DFT results

With DFT-r2SCAN, we obtain for zinc orthoborate (C2/c, No. 15) a pressure coefficient of the band gap dE_g/dP of 37.0 meV/GPa, a calculated band gap volume deformation potential of -2.86 eV and an inverse volume compressibility of 77.1 GPa.